First-principles data

Formula, Space group, Functional, Remark, Magnetic moment [μB per atom]
trigonal lithium barium telluride (Li₂BaTe₂), "P-3m1, No. 164", r²SCAN+rVV10, -, 0.00
rhombohedral Al₂Ti₅CN₂, "R-3m, No. 166", r²SCAN, -, 0.00
CaLaAuSi3, Fmmm, r²SCAN, -, 0.00
AgPS, Pnma, r²SCANh, -, 0.00
LaCuSbO, P4/nmm, r²SCAN, -, 0.00
trigonal Fe₆Ga₂Al intermetallic, "P-3m1, No. 164", r²SCAN, -, 1.66
orthorhombic cadmium beryllium telluride (Cd₄BeTe₅), "Imm2, No. 44", r²SCAN+rVV10, -, 0.00
triclinic copper magnesium vanadium oxide (Cu₂MgV₂O₈), "P-1, No. 2", r²SCAN+U, -, 0.00
cubic HgPb₇ intermetallic, "Fm-3m, No. 225", r²SCAN, -, 0.00
LiPdAl2, Fm-3m, r²SCAN, -, 0.00
Si2TeSe, Pm, r²SCAN+rVV10, -, 0.00
NdGaO3, Pnma, HSE06, 4f moments left out, 0.00
Ag2MgSiTe4, I-4, r²SCAN, -, 0.00
rhombohedral sodium scandium telluride (NaScTe₂), "R-3m, No. 166", HSE06, -, 0.00
Cu2ZnSiSe2S2, C2, r²SCAN, -, 0.00
CaCuIn2, Cmcm, r²SCAN, -, 0.00